[r²SCAN] ZnGaF5 (#71), -1.5% uniaxial deformation along [100]: average electron effective mass = 0.45 m0
[HSE06] Nb5WCo4 (#123), +1.5% uniaxial deformation along [001]: DOS within ~0.2 eV of E_F = 0.692 states/eV per atom, elastic strain energy = 3.452 meV atom⁻¹, uniaxial stress (tension positive) = 4.946 GPa
[PBEsol+D3] BaSr2CaS4 (#65), -2% equibiaxial strain in (001): cell volume per atom = 25.7 A^3/atom
[LDA] ordered Zr0.5Ti0.5O2 (#47), -1.2% uniaxial deformation along [010] (remark: doubtful): average electron effective mass = 0.90 m0